Calculated properties

rhombohedral NaCu2PdCl6 (space group R-3) was studied in r²SCAN, where its magnetisation equals 0.052 T and its spin polarisation at Fermi level equals 100 %.
Within r²SCAN, monoclinic K2SrVB5O12 (space group P21) is found to have an elastic constant (C44) of 17.0 GPa, an elastic constant (C55) of 32.2 GPa, an elastic constant (C66) of 15.9 GPa, an elastic constant (C15) of -7.3 GPa, an elastic constant (C25) of -1.7 GPa and an elastic constant (C35) of -5.4 GPa.
rhombohedral BaPb2(CO3)2F2 (space group R-3m) was studied in r2SCAN+rVV10, where its electrons per atom (filled shells, Ba 5p) equals 6.0, its band centre from the valence band top (filled shells, Ba 5p) equals -10.36 eV, its electrons per atom (filled shells, Pb 6s) equals 1.9, its band centre from the valence band top (filled shells, Pb 6s) equals -4.82 eV, its electrons per atom (filled shells, Pb 6p) equals 0.9 and its band centre from the valence band top (filled shells, Pb 6p) equals -3.28 eV.
Within r²SCAN, monoclinic CrON (space group C2/m) is found to have a field gradient Vzz (Cr) of -3.08 ×10²¹ V/m², a field gradient's asymmetry (Cr) of 0.29, a quadrupole coupling size (Cr) of 11.2 MHz, a highest NQR line (Cr) of 5.66 MHz, a field gradient Vzz (O) of 2.83 ×10²¹ V/m² and a field gradient's asymmetry (O) of 0.87.